Simulation summary

Ca2LaRh intermetallic (space group Cmcm, no. 63) by r²SCAN → dimensionless electron–phonon coupling (EPC) strength λ 0.14, share of the total EPC constant due to the three lowest-frequency phonon branches 26 %, T_c 0.00 K, superconducting critical temperature T_c (anisotropic calculation) 0.00 K, Sommerfeld constant γ including the electron-phonon factor (1 + λ) 4.2 mJ/(K² mol of formula units), density of states at the Fermi level for both spins 0.39 per eV per atom